Calculated properties

W3TiS2Se6 in No. 6 by PBE+D3(BJ) → ΔE_f -0.73 eV per atom
ordered Sn1.25Si0.75C in No. 6 by DFT-LDA (remark: doubtful: it includes the strain energy of another functional's geometry) → ΔE_f 0.65 eV per atom
ordered WS1.25Se0.75 in No. 6, ordering with Pm symmetry, 18% of pairs unlike by DFT-LDA (remark: doubtful: it includes the strain energy of another functional's geometry) → ΔE_f -0.85 eV per atom
RhCo2Ag in P3m1 by AM05 → ΔE_f 0.22 eV per atom
Cu6GaAlF12 in R-3m by GGA-PBE (remark: doubtful: it includes the strain energy of another functional's geometry) → ΔE_f -1.62 eV per atom
BiTaSe4 in No. 187 by PBE+D3(BJ) → ΔE_f -0.32 eV per atom
Pb2HfTiO6 in R3m by GGA-PBEsol → ΔE_f -2.45 eV per atom
TaPF in No. 65 by GGA-PBEsol → ΔE_f -1.05 eV per atom
Th2FeS5 in No. 15, FM by DFT-LDA (remark: doubtful: it includes the strain energy of another functional's geometry) → ΔE_f -1.67 eV per atom
HfZr2SnO8 in No. 82 by MACE-MPA-0 (machine-learned potential) → ΔE_f -3.09 eV per atom
TaSi6C7 in R3m by GGA-PBEsol → ΔE_f -0.15 eV per atom
In2NP in No. 123 by PET-MAD-S 1.6 (machine-learned potential) → ΔE_f 0.30 eV per atom